formula & system & theory & remark & bond length d(O-Si) [angstrom] & r(O_surf–Hf_ads) [angstrom] \\
\hline
hydroxylated α-cristobalite SiO$_2$(101) (single silanols, 4.9 OH/nm²) & surface O atom (bonded to Si, and to Hf of the adsorbate; 0.2 Å above the adsorbate-free surface's top heavy atom) beside the adsorbed product of the step O-Hf(MeCp)2(OMe)* + H2S → O-Hf(MeCp)2(SH)* + MeOH (earlier: Hf(MeCp)2Me(OMe) binds at O-H and loses Me as CH4), coverage 0.61 × 10¹⁴ cm⁻² & r2SCAN+rVV10 & the product may have lower forms & 1.60 & 1.99 \\